Within transition-state theory on RPBE with PBEsol's prefactor, a Fe monomer at a close-packed step on Rh(100) (remark: the same calculation in r2SCAN+rVV10 missed its lab check on barriers) is found to have a rate per path of descending the step by a hop (25 °C) of 6.3e-07 s⁻¹, a rate per path of descending the step by a hop (100 °C) of 0.0037 s⁻¹, a rate per path of descending the step by a hop (250 °C) of 75 s⁻¹ and a rate per path of descending the step by a hop (400 °C) of 18000 s⁻¹.

Within transition-state theory on r2SCAN+rVV10, a single Al adatom at an Sb-substituted A-type step of Al(111), with every second edge atom replaced by Sb (remark: this method missed its lab check on barriers; the adatom is metastable, as it's lower once it enters or rearranges the surface; the added element's arrangement is assumed) is found to have a rate per path of descending the step by a hop (25 °C) of 72000 s⁻¹, a rate per path of descending the step by a hop (100 °C) of 2.4e+06 s⁻¹, a rate per path of descending the step by a hop (250 °C) of 1.4e+08 s⁻¹ and a rate per path of descending the step by a hop (400 °C) of 1.3e+09 s⁻¹.

Within transition-state theory on r2SCAN+rVV10 with RPBE's prefactor, one Sn adatom at the A step of Ni(111), the step with a square microfacet (remark: this method missed its lab check on barriers) is found to have a rate per path of descending the step by a hop (25 °C) of 67000 s⁻¹, a rate per path of descending the step by a hop (100 °C) of 1.9e+06 s⁻¹, a rate per path of descending the step by a hop (250 °C) of 8.4e+07 s⁻¹ and a rate per path of descending the step by a hop (400 °C) of 6.9e+08 s⁻¹.

one Cu adatom at the A step of Zr(0001), the step with a square microfacet was studied in transition-state theory on r2SCAN+rVV10 with PBEsol's prefactor (remark: this method missed its lab check on barriers; the slab's magnetism may be an artefact), where its rate per path of descending the step by a hop (25 °C) equals 6.8 s⁻¹, its rate per path of descending the step by a hop (100 °C) equals 1400 s⁻¹, its rate per path of descending the step by a hop (250 °C) equals 600000 s⁻¹ and its rate per path of descending the step by a hop (400 °C) equals 1.7e+07 s⁻¹.

Within transition-state theory on r2SCAN+rVV10 with PBEsol's prefactor, a single Hf adatom at an A step (with a square microfacet) of Ti(0001) (remark: this method missed its lab check on barriers) is found to have a rate per path of descending the step by a hop (25 °C) of 3.9e-13 s⁻¹, a rate per path of descending the step by a hop (100 °C) of 3.2e-08 s⁻¹, a rate per path of descending the step by a hop (250 °C) of 0.013 s⁻¹ and a rate per path of descending the step by a hop (400 °C) of 16 s⁻¹.

Within transition-state theory on PBEsol with r2SCAN+rVV10's prefactor, a single Rh adatom at a B step (with a triangular microfacet) of Ir(111) (remark: the same calculation in r2SCAN+rVV10 missed its lab check on barriers) is found to have a rate per path of descending the step by a hop (25 °C) of 22000 s⁻¹, a rate per path of descending the step by a hop (100 °C) of 860000 s⁻¹, a rate per path of descending the step by a hop (250 °C) of 5.7e+07 s⁻¹ and a rate per path of descending the step by a hop (400 °C) of 5.8e+08 s⁻¹.